Computed values

Calculations on a-InGaZnO4 (cooling rate 270 K/ps) (non-defective cell, melt-quench realization 8) with LAK ΔSCF on r²SCAN geometries (remark: such values missed their lab check; a learned potential made the glass) yield a Δ[EB(O 1s) − EB(In 3d)] (mean binding energies, relative to crystalline In2O3) of -0.03 eV, a shift of the average ΔBE (O 1s − Ga 2p) from its value in crystalline β-Ga2O3 of -0.40 eV and a Δ[EB(O 1s) − EB(Zn 2p)] (mean binding energies, relative to crystalline ZnO) of -0.60 eV.

Calculations on an O atom (in C2H6InO3; bonded to C, O and In) of the adsorbed product of the step O-InMe2* + O3 → O-InMe(OOOMe)* (earlier: InMe3 binds at O-H and loses Me as CH4) on α-cristobalite SiO2(101) with 4.9 single silanols per nm² (coverage 0.61 per nm²) with r²SCAN ΔSCF on r²SCAN+rVV10 geometries (remark: its lab check passed, but had no case like this; the product may have lower forms) yield an O 1s BE (vs. E_vac of the adsorbate-free surface, one-point calibration to experiment) of 539.48 eV, an O 1s core-level shift with respect to the substrate line of 1.51 eV, an initial-state O 1s chemical shift referenced to the substrate signal of 2.09 eV and a final-state relaxation term in BE(O 1s) − BE(substrate O 1s) of -0.58 eV.

Calculations on the CH3CHNHCH3/Ru(10-15) adsorption system with optB88-vdW//rev-vdW-DF2 (remark: the same calculation in rev-vdW-DF2 missed its lab check) yield a formation energy E_f with respect to gaseous CH4, NH3 and H2 of 0.86 eV.

With HSE06 ΔSCF on r²SCAN+rVV10 geometries, we obtain for an N atom (bonded to H and 2 C, and to Si of the surface) of intact adsorbed HNMe2 on Si(100)-(2×1):F with F–Si–Si–F dimers (surface coverage 0.85 nm⁻²) (remark: not checked against measurements) a core-level N 1s binding-energy shift (relative to N bonded to H and 2 C in gaseous HNMe2) of 1.63 eV.

Calculations on CH3C(O)2CC(CH2)O* dissociation into CH3C(O)O* and CH2C(C)O* on Mo(111) with rev-vdW-DF2 (remark: this method missed its lab check) yield an activation barrier relative to the adsorbed reactant of 0.49 eV.

Calculations on an isolated slab with 5 metal-atom layers built from bulk Fm-3m HfO2 in the (110) orientation (symmetry-restricted, without adsorbates) with PBEsol on r²SCAN+rVV10 geometries (remark: not checked against measurements; keeps its phase only while its symmetry is held) yield an E_surf (mean of both faces) of 1.62 J m⁻², an energy above the bulk monoclinic (P21/c) polymorph of 929.0 meV per cation and an abs(E_vac(top face) − E_vac(bottom face)) of 0.00 eV.